Computed values

Calculations on Y2Sc5AlN8 (#21) with SCAN yield an E_f of -1.94 eV per atom.
Calculations on Li5Mn3P4O16 (#6) with PBE+U yield an E_f of -2.63 eV per atom.
Calculations on CoNiSn8 (C222) with MACE-MPA-0 (machine-learned potential) yield an E_f of -0.08 eV per atom.
With r2SCAN meta-GGA, we obtain for YCr2B6 (#71) an E_f of -0.55 eV per atom.
With DFT (PBE), we obtain for Cr4SiSb2 (#140) an E_f of 0.06 eV per atom.
With DFT (PBEsol), we obtain for SbBPAs (#160) an E_f of 0.25 eV per atom.
In the lab, MgO (Fm-3m) shows a formation enthalpy of -601.6 kJ/mol. With r2SCAN meta-GGA, we obtain for B4 magnesium oxide an E_f of -2.86 eV per atom.
With PET-OMat-S (machine-learned potential), we obtain for HgZn3SeSTe2 (#8) an E_f of -0.46 eV per atom.